formula & symmetry & case & functional & volume [A^3/atom] \\
\hline
rhombohedral InGa5B2Sb8 & R3m, rhombohedral & -2% uniaxial strain along [11-20] & DFT (r2SCAN) & 26.6 \\
BeAg2SnS4 & I-42m & - & PET-OMat-S (machine-learned potential) & 21.5 \\
triclinic Hf2NbV5S12 & P1, triclinic & - & DFT (r2SCAN) & 19.8 \\
rhombohedral Al6BAs7 & R3m, rhombohedral & - & DFT (PBEsol) & 21.6 \\